First-principles data

Crystal  Space group  Case  Functional  Theoretical band gap [eV]
monoclinic As1 Ru1 Se1  P2_1  under biaxial strain of +1% in the (001) plane  PBEsol  0.78
TaNb6WC4  P3m1  -  rev-vdW-DF2  0.00